[PET-OMat-S+D3(BJ) (machine-learned potential)] orthorhombic PbZnSeTe (Pmm2, No. 25): lowest ω_opt(Γ) (< 0 if imaginary) = -62.69 cm^-1
[MEAM (force field)] osbornite (titanium nitride), -0.75% [110] uniaxial strain: lowest ω_opt(Γ) (< 0 if imaginary) = 467.3 cm^-1